Computed values

GLLB-SC run on SnSi2Ge3 [Imm2], -1% uniaxial strain along [010] finished: calculated minimum direct band gap = 0.839 eV
GFN1-xTB (tight binding) run on trigonal NbWSe4 [P-3m1] (remark: without LO-TO splitting) finished: ω_max(Γ) = 303 cm-1
WC run on monoclinic TiPtTe4 [P2/m] finished: DOS near E_F (about ±0.2 eV) = 0.609 states/eV per atom, spin polarization around the Fermi energy = 14.21 %, largest single-site spin moment (m_max) = 0.145 Bohr magnetons
DFT-PBEsol run on orthorhombic BaPbZr2O6 [Amm2], biaxial ε_∥ = -2%, (100) plane finished: strain energy = 12.72 meV per atom, half-trace of the in-plane stress tensor (compression negative) = -7.061 GPa